crystal & system & functional & remark & energy measured from the AbbA BcA stacking sequence [meV per unit cell] & d$_{int}$ (distance between the layers' facing atomic planes) [angstrom] & electrostatic potential of the top vacuum region relative to the bottom one [mV] \\
\hline
bilayer of ZrSSe (S-Zr-Se from the bottom) on GaSe with its upper layer shifted 5/12 of the cell's long diagonal from AbbA AbC stacking & bottom-up site labels, anion sites upper case, layers lattice-matched by strain, AbbA BcA located at 1/3 & r²SCAN+rVV10 & not checked against measurements & 9.33 & 3.211 & -115.1 \\